At the r2SCAN + T-matrix level, gallium-site antimony (SbGa) in gallium(III) nitride (zero net charge) (remark: not checked against measurements) shows a lowest resonance frequency in phonon scattering from the phase shifts, including broad resonances of 2.7 THz.
At the r2SCAN + T-matrix level, Ta on Ge's site in diamond-cubic Ge [Fd-3m] (charge +1, Ta relaxed off the site, like an interstitial beside a vacancy) (remark: not checked against measurements) shows a lowest resonance frequency in phonon scattering from the phase shifts, including broad resonances of 1.7 THz.
According to HSE06 (partly with r2SCAN force constants) + T-matrix, In on Al's site in wurtzite AlN [P63mc] (neutral) (remark: not checked against measurements) has a lowest resonance frequency in phonon scattering from the phase shifts, including broad resonances of 4.0 THz.
At the r2SCAN + T-matrix level, silicon-site silver (AgSi) in 4H-silicon carbide (4H phase, Si h-site, charge q = 0, 3 unpaired spins) (remark: not checked against measurements; leaves out scattering by the defect's spin or reorientation) shows a lowest resonance frequency in phonon scattering from the phase shifts, including broad resonances of 3.8 THz.